DFT results

interstitial F atom beneath the ScSi(010) surface with Sc termination, b > a > c, F at 1.7 atoms nm⁻², most stable site, depth 2.15 to 4.3 Å by rev-vdW-DF2 => perpendicular height of fluorine measured from the outermost atoms of the clean surface -3.80 Å, distance between F and the closest Sc atom 2.19 Å, distance between F and the closest Si atom 2.58 Å, Bader charge of the fluorine atom -0.88 e